DFT results

isolated slab with 4 metal-atom layers built from bulk ferroelectric Pca21 HfO$_2$ in the (001) orientation, polarization along c, per 26 Å² cell: 2 H$_2$O on each side, 1 H⁺ removed from the positive side and added to the negative side by r2SCAN+rVV10 (remark: not checked against measurements) → ratio of mid-film to bulk polar displacement along the bulk polar direction 107 %, in-plane cation–anion polar displacement magnitude δ$_∥$ at the film center 0.008 Å, relative cation–anion displacement at the centre of the film (positive for cations shifted towards the positive surface) 0.308 Å
isolated slab with 5 metal-atom layers built from bulk ferroelectric Pca21 Hf$_{0.5}$Zr$_{0.5}$O$_2$ in the (111) orientation, polarization along c, alternating Hf and Zr planes, 1 F⁻ adsorbed on the positive surface and as many O replaced by F on the negative surface per 45 Å² cell by r2SCAN+rVV10 (remark: not checked against measurements) → ratio of mid-film to bulk polar displacement along the bulk polar direction 103 %, in-plane cation–anion polar displacement magnitude δ$_∥$ at the film center 0.240 Å, relative cation–anion displacement at the centre of the film (positive for cations shifted towards the positive surface) 0.177 Å